Computed values

According to r²SCAN, the (11-20) surface of ZrNbCGe (P-3m1) (8.1 Å film) has a vacuum work function of 3.56 eV.

According to N12, the (110) surface plane of RhYSb (F-43m) (11.4-Å-thick slab) has a vacuum work function of 3.25 eV.

At the HSE level, a (100) film of Ti7Nb3 (about 13 Å thick (on the ordered crystal's own axes)) shows a vacuum work function of 3.75 eV.

According to r²SCAN, the (110) surface plane of AlRu2Ta3 (P4/mmm) (8.4-Å-thick slab) has a vacuum work function of 4.53 eV.

According to GGA-PBEsol, the (10-10) surface plane of Ga3Pd2Y3Ge (P-62m) (12.7-Å-thick slab) has a vacuum work function of 3.28 eV.

At the HSE level, the (100) surface of V2O3 (C2/m) (14.9 Å film) shows a vacuum work function of 5.02 eV. Measurements on V2O3 (R-3c) find a work function of 4.9 eV (photoemission spectroscopy).

According to HSEsol, the (100) surface plane of CuRh8 (I4/mmm) (8.0-Å-thick slab) has a vacuum work function of 4.32 eV.

According to HSE, the (0001) surface plane of AlPtMg2 (P63/mmc) (12.9-Å-thick slab) (remark: doubtful) has a vacuum work function of 3.02 eV.

At the DFT-LDA level, the (10-11) surface plane of InAg4 (R-3m) (7.7-Å-thick slab) shows a vacuum work function of 4.42 eV.

According to DFT-LDA, a 2D slab of HfSTe (Pm) (1-layer-thick film) has a vacuum work function of 5.10 eV.

According to r²SCAN, the (100) surface plane of Au2Zr (I4/mmm) (3.5-Å-thick slab) has a vacuum work function of 4.74 eV.

At the vdW-DF3-opt2 level, a (0001)-cut slab of CuAu3 (~12 Å slab cut parallel to {0001} of the hexagonal parent structure, with Ag occupying the outermost Au sites) shows a vacuum work function of 5.08 eV.

At the r²SCAN level, the (101) surface plane of In2ScY2 (P4/mbm) (7.6-Å-thick slab) shows a vacuum work function of 3.40 eV.

According to r²SCAN, Ga-site Sn (SnGa) in a sheet of ordered In0.75Ga0.25Se0.75S0.25 (1-in-4 replacement) (remark: doubtful) has a vacuum work function of 4.66 eV.

According to r²SCAN, the (111) surface plane of Al2Sc6O (Fm-3m) (20.2-Å-thick slab) has a vacuum work function of 3.88 eV.

At the HSE level, the (101) surface plane of InAu4Ca5 (P4/mmm) (10.5-Å-thick slab) shows a vacuum work function of 3.34 eV.

At the r2SCAN+SOC level, the (001) surface plane of ZrGe3 (Cmcm) (9.6-Å-thick slab) shows a vacuum work function of 4.32 eV.

At the r²SCAN level, the (11-20) surface plane of CoRu4Mo (P-6m2) (5.4-Å-thick slab) shows a vacuum work function of 4.44 eV.

At the optB86b-vdW level, the (001) surface plane of Sc3SeS2 (Immm) (11.1-Å-thick slab) shows a vacuum work function of 3.16 eV.

At the r²SCAN level, the (001) surface of Pt2Ni (I41/amd) (17.1 Å film) shows a vacuum work function of 5.41 eV.

At the r²SCAN level, the (110) surface plane of AgNi2Si (P4/mmm) (7.7-Å-thick slab) shows a vacuum work function of 4.52 eV.

At the vdW-DF-cx level, the (100) surface plane of CoZrSi (Pnma) (6.4-Å-thick slab) shows a vacuum work function of 4.34 eV.

According to GGA-PBEsol, the (100) surface of Co3Si (Pmmn) (7.9 Å film) has a vacuum work function of 5.02 eV.

At the r²SCAN level, the (111) surface plane of Tl3Sm (Pm-3m) (5.5-Å-thick slab) shows a vacuum work function of 3.38 eV.

At the r2SCAN+D3(BJ) level, the (11-20) surface of Sc4GaC2Bi (P-6m2) (5.0 Å film) shows a vacuum work function of 3.51 eV.

According to HSE, a neutral Te vacancy (site 3 of 3) in a sheet of Ta2Te3 (30-atom cell) has a vacuum work function of 4.39 eV.

According to r2SCAN+rVV10, the (100) surface plane of Ga2Ni5Sb (I4/mmm) (7.5-Å-thick slab) has a vacuum work function of 4.69 eV.

According to r²SCAN, the (110) surface plane of WVGe4 (C2/m) (9.1-Å-thick slab) has a vacuum work function of 4.92 eV.

At the HSE03 level, a (001)-cut slab of GaInZn (around 12 Å in thickness, indices relative to the ordered structure's axes, outermost Ga exchanged for Al) (remark: doubtful) shows a vacuum work function of 3.77 eV.

According to r²SCAN, the (111) surface plane of Ru6Hf2C (Fm-3m) (18.3-Å-thick slab) has a vacuum work function of 4.68 eV.

At the BEEF-vdW level, a (100)-cut slab of CuAgW (~11 Å thick) shows a vacuum work function of 4.60 eV.

At the GGA-PBEsol level, the (100) surface plane of CuPd2Fe (I4/mmm) (3.9-Å-thick slab) shows a vacuum work function of 4.94 eV.